With HSE06+D3(BJ), we obtain for an Al dopant on a Zn site (Al(Zn)) (site 1 of 3) in Zn₃Hg₂S₂Te₃ in Cm (site fraction 1/9) a calculated max. energy gap near EF of 0.485 eV and a calculated electronic gap between occupied and empty levels of 0.000 eV. With PBEsol, we obtain for a (110) surface slab of PdNi (~8 Å slab cut parallel to {100} of the cubic parent structure, with Cu occupying the outermost Ni sites) a mean nearest-neighbor separation of 2.569 angstrom, a thickness excluding van der Waals radii of 5.710 angstrom and a distance from a substituent to the closest unsubstituted atom of the slab of 2.549 angstrom. With PBE0@PBE, we obtain for a freestanding sheet of ordered Hf₀.₅Zr₀.₅S₂ in C2/m (2L) an E_vac − E_CBM of 4.60 eV. Calculations on Ga₄Te₂SeS in Cm with rVV10 yield a ΔEf of -0.47 eV atom⁻¹. Calculations on wurtzite zinc sulfide with r²SCAN yield a calculated smallest valence-to-conduction band gap at the same k-point of 2.865 eV. In the lab, it shows a band gap of 3.91 eV (2H, 2 K, gap at Gamma). With PBE, we obtain for In₂ScN₃ (100) in Cmc2₁ (slab thickness = 10.7 Å) a surface energy per unit area of 1.28 J m⁻². Calculations on hexagonal antiperovskite Ba₃NaN with PBEsol yield a density of states within about 0.4 eV of the Fermi energy of 0.780 states/eV per atom. Calculations on the (110) surface plane of nantokite (copper(I) chloride) (slab thickness = 11.2 Å) with HSE06 yield a calculated band gap Eg of 3.12 eV. In the lab, bulk CuCl (zincblende, F-43m) shows a band gap of 3.4 eV. With SevenNet-0 (machine-learned potential), we obtain for AuCuLi₂O₂ in Fmmm a ΔEf of -1.12 eV atom⁻¹. Calculations on the (001) surface of rutile HfO2 in P42/mnm (4.9 Å film) with PBE yield a surface energy per unit area of 2.19 J m⁻². With PBE0@PBE, we obtain for the (001) surface of rock-salt NaCl in Fm-3m (8.4 Å film) a calculated smallest valence-to-conduction band gap at the same k-point of 7.117 eV. When bulk NaCl (Fm-3m) is measured, the band gap is 8.72 eV (from Wannier series limit, n=1 and 2 lines, optical exciton series). With r²SCAN, we obtain for LiMgOs2O6 in R32 (remark: doubtful: it includes the strain energy of another functional's geometry) a ΔEf of -1.56 eV atom⁻¹. With PBE, we obtain for IrTiO₄ (010) in Cmmm (slab thickness = 13.0 Å) a WF of 5.96 eV. With PBE, we obtain for alpha-tungsten (110) (slab thickness = 11.3 Å) a mean nearest-neighbor separation of 2.706 angstrom, an extent of the slab's atomic coordinates along the surface normal of 8.862 angstrom and a minimum interatomic distance of 2.693 angstrom. With PBEsol, we obtain for Li₄Ge₄Ta₃NbO₂₀ in Pm (remark: doubtful: it includes the strain energy of another functional's geometry) a ΔEf of -2.35 eV atom⁻¹. With LDA, we obtain for chalcopyrite-type CuPN₂ (110) (slab thickness = 4.6 Å) a surface energy per unit area of 1.96 J m⁻². Calculations on In₂ScYN₄ in C2/m with PBEsol yield a minimum interatomic distance of 2.274 angstrom. With LDA, we obtain for a neutral In monovacancy (V(In)) in GaIn₂N₃ in C2/m (+2.25% biaxial strain in the (101̄0) plane (cubic {211}), 24-atom supercell) (remark: doubtful: the cells may differ in a second way, such as a distortion that only some of them made, so their differences needn't come from the stated change) an average outward displacement of the defect's nearest neighbors of 0.138 angstrom and a max. displacement of host atoms of 0.891 angstrom. With r²SCAN, we obtain for Ge₂SiCN₄O₂ in P1 a directionally averaged hole effective mass (harmonic mean) of 1.624 m_e. Calculations on manganese arsenide (100) in Pnma (slab thickness = 10.8 Å) with PBEsol yield a density of states within about 0.2 eV of the Fermi energy of 0.535 states/eV per atom, a spin polarization around the Fermi energy of -28.97 % and a maximum site-projected spin moment of 3.039 μB. Calculations on Mo₂Ta (001) in Cmcm (slab thickness = 6.7 Å) with MACE-MPA-0 (machine-learned potential) yield a surface energy per unit area of 2.89 J m⁻². Calculations on Cl substituting for Te in InNbSe2Te2 in P2/m (1 in 8) with PET-MAD-S 1.6 (machine-learned potential) (remark: doubtful: it includes the strain energy of another functional's geometry) yield a ΔE_sub of -2.01 eV. Calculations on a Bi dopant on a Si site (Bi(Si)) in β-silicon nitride (site fraction 1/12) with PBE+D3 yield a calculated max. energy gap near EF of 1.694 eV and a calculated electronic gap between occupied and empty levels of 0.000 eV. Experimentally, undoped Si3N4 (amorphous) has a band gap of 5.0 eV (298 K). Calculations on a neutral Sb monovacancy (V(Sb)) in ThSbTe in P4/nmm (supercell size: 24 atoms) with r²SCAN yield an average outward displacement of the defect's nearest neighbors of -0.091 angstrom and a max. displacement of host atoms of 0.223 angstrom.